Simulation summary

Within HSE, the sodium strontium lanthanum bromide NaSrLaBr$_{6}$ (space group P3, No. 143) is found to have a theoretical min. direct gap of 5.191 eV, a G$_{Hill}$ of 14.00 GPa, a Young's modulus (Voigt–Reuss–Hill average) of 36.52 GPa, a c$_{11}$ of 46.05 GPa, a c$_{12}$ of 20.41 GPa and a c$_{13}$ of 25.42 GPa.
Within rVV10, BiF$_{4}$O$_{4}$P$_{3}$ (space group P1, No. 1) is found to have a theoretical min. direct gap of 3.180 eV.
MgPb5SSe5 (space group P2/m) (+4.5% biaxial strain in the (001) plane, other dimensions held) was studied in HSE, where its theoretical min. direct gap equals 1.107 eV, its energy difference ΔE with respect to the unstrained lattice equals 33.28 meV atom⁻¹ and its mean in-plane stress σ$_{∥}$ (positive = tensile) equals 3.788 GPa.
MgS$_{2}$TeZn$_{2}$ (space group P3m1, No. 156) was studied in HSE, where its theoretical min. direct gap equals 1.501 eV.
GeClI (space group Pnma) was studied in GW (G0W0 from r²SCAN), where its theoretical min. direct gap equals 3.718 eV.
GeHfMg$_{4}$O$_{8}$ (space group F$\bar{4}$3m, No. 216) was studied in r²SCAN, where its theoretical min. direct gap equals 4.129 eV.
Within HSE, the strontium aluminum titanium oxide SrAl$_{2}$TiO$_{6}$ (space group R$\bar{3}$, No. 148) is found to have a theoretical min. direct gap of 5.176 eV and a hole effective mass (harmonic mean over directions) of 1.007 m0.
Within HSEsol, GeSi$_{2}$ (space group I4$_{1}$/amd, No. 141) is found to have a theoretical min. direct gap of 0.992 eV.
half-Heusler FeSbTa (space group F$\bar{4}$3m, No. 216) ((111)-plane biaxial strain: +0.8%) was studied in HSE, where its theoretical min. direct gap equals 2.406 eV.
scandium oxysulfide (Sc$_{2}$O$_{2}$S) (space group P$\bar{3}$m1, No. 164) (constrained to the Sc$_{2}$O$_{2}$Se lattice) was studied in TASK, where its theoretical min. direct gap equals 3.611 eV.
Within PBE0, GaBNAs (space group P-6m2) (at 0.5 GPa) is found to have a theoretical min. direct gap of 1.295 eV.
Within HSE06+D3(BJ), BiHAt2 (space group P63/mmc) is found to have a theoretical min. direct gap of 1.421 eV.
C40 chromium disilicide (space group P6$_{2}$22, No. 180) (-3.6% [0001] uniaxial strain, lateral dimensions fixed) was studied in HSE, where its theoretical min. direct gap equals 1.427 eV. Experimentally, unstrained CrSi2 (P6222) has a smallest direct gap of 0.67 eV (optical absorption).
Within B1WC, HgCd3SeTe3 (space group P3m1) is found to have a theoretical min. direct gap of 0.762 eV.
H$_{2}$S$_{3}$SeY$_{2}$ (space group Pm, No. 6) (+1.5% [010] uniaxial strain, lateral dimensions fixed) was studied in HSE06+D3(BJ), where its theoretical min. direct gap equals 3.189 eV, its energy difference ΔE with respect to the unstrained lattice equals 1.224 meV atom⁻¹ and its uniaxial stress (+ tensile, − compressive) equals 1.234 GPa.
Within HSE, NaScOsH6 (space group F-43m) (on the lattice of NaLaOsH6) is found to have a theoretical min. direct gap of 3.307 eV.
Within TASK, the sodium lithium selenide NaLi$_{3}$Se$_{2}$ (space group P$\bar{4}$m2, No. 115) (constrained to the NaLi$_{3}$S$_{2}$ lattice) is found to have a theoretical min. direct gap of 4.661 eV.
Within HSE12s, magnesium azide (MgN$_{6}$) (space group Fddd, No. 70) is found to have a theoretical min. direct gap of 5.723 eV.
Within DD-PBE0, moissanite-6H (silicon carbide) is found to have a theoretical min. direct gap of 4.189 eV. As measured, SiC (3C, F-43m) has a smallest direct gap of 6.0 eV (298 K).
Within DD-RSH-CAM, Mg$_{2}$S$_{4}$SeZn$_{3}$ (space group Imm2, No. 44) is found to have a theoretical min. direct gap of 4.067 eV.
Within SG4, orthorhombic lanthanum tantalate (+3% biaxial strain in (100), no Poisson relaxation) is found to have a theoretical min. direct gap of 3.727 eV.
Within HSE, Al$_{2}$As$_{2}$InP (space group I$\bar{4}$m2, No. 119) (-3% uniaxial strain parallel to [110]) is found to have a theoretical min. direct gap of 1.985 eV.
magnesium sulfate (MgSO$_{4}$) (space group Pmn2$_{1}$, No. 31) was studied in r²SCANh, where its theoretical min. direct gap equals 7.868 eV.
Within MGGAC, InRb$_{2}$SbTe$_{4}$ (space group P2/m, No. 10) is found to have a theoretical min. direct gap of 1.403 eV.